With DFT-r2SCAN, we obtain for Mg<sub>2</sub>IrSn in P6<sub>3</sub>/mmc a hyperbolic bandwidth of 0.01 eV and an avg. Im ε<sub>inter</sub> for λ from 800 to 2500 nm of 14. Calculations on Pd<sub>2</sub>CuAl<sub>3</sub> in P-3m1 with DFT-r2SCAN yield a hyperbolic bandwidth of 0.00 eV and an avg. Im ε<sub>inter</sub> for λ from 800 to 2500 nm of 23. With DFT-r2SCAN, we obtain for Ba<sub>2</sub>PdPt<sub>3</sub>Ge<sub>4</sub> in P-4m2 a hyperbolic bandwidth of 0.00 eV and an avg. Im ε<sub>inter</sub> for λ from 800 to 2500 nm of 38. With DFT-r2SCAN, we obtain for CaYCuAu in Amm2 a hyperbolic bandwidth of 0.00 eV and an avg. Im ε<sub>inter</sub> for λ from 800 to 2500 nm of 44.